DFT results

Task: estimate the DFT (r2SCAN) result for VPd2 on ZnO(0001).
Answer: interfacial energy σ 0.65 J/m²

Q: What does hybrid DFT (HSE06) give for type-B CoSi2(111)/Si(111) interface with As substituted for Si (1.95·10¹⁴ at./cm²) (remark: an idealized interface; the same calculation in r2SCAN failed its lab check)?
A: The n-type Schottky barrier ΦBn is 0.40 eV and the Schottky barrier height for holes is 0.76 eV.

Task: estimate the r2SCAN with HSE06 band edges result for α-FeSi2 on 6H-SiC(0001) (remark: this method failed its lab check).
Answer: φBn 0.70 eV and φBp 2.21 eV

Q: What does DFT (r2SCAN) give for PdBi2 on Si(100)?
A: The interfacial energy σ is 0.52 J/m².